We ran RPBE on Mn segregated at the Σ3 (111)[1-10] symmetric tilt grain boundary in fcc Rh (one solute atom per 0.75 nm²) (remark: only its sign in r2SCAN was checked against measurements) and found that its ΔW_sep per solute atom (Rice-Wang), solute at the most stable site of either fracture surface, negative for embrittlement is -0.01 eV.
When an In atom (bonded to 5 O and 1 H; to 6 O without the defect; 2.00 Å from the defect) at an O vacancy holding one H (charge +1; as H on metal; the missing O was bonded to 3 In; nearest metals In at 2.0 Å, In at 2.1 Å, In at 2.8 Å, In at 3.3 Å and In at 3.7 Å) in amorphous In-Zn-O with In:Zn = 2:1 is calculated with r²SCAN (remark: such values missed their lab check, which had only other elements; a learned potential made the glass; the sign means little, as η is near 1), the ¹¹⁵In quadrupole coupling C_Q (eQV_zz/h) is -108 MHz and the quadrupolar asymmetry parameter η_Q is 1.